Simulation summary

DFT-r2SCAN run on Mn2OF2 (Cc, #9) finished: largest atomic magnetic moment = 4.02 Bohr magnetons, magnetization = 0.00 T, energy of the lowest non-ferromagnetic order relative to the ferromagnetic state = -102 meV per magnetic atom
DFT-r2SCAN run on LiNiI3 (R3c, #161) finished: largest atomic magnetic moment = 1.38 Bohr magnetons, magnetization = 0.00 T, energy of the lowest non-ferromagnetic order relative to the ferromagnetic state = -99 meV per magnetic atom